Calculated properties

fluorite CoSi$_2$ Σ11 (113)[1$\bar{1}$0] STGB containing Cl substituted for Si, number of solute atoms per unit GB area = 1.07 nm⁻² by PBEsol (remark: not checked against measurements) → ΔE$_{seg}$, most stable site, referenced to the like site in bulk CoSi$_2$ (negative for binding) -0.81 eV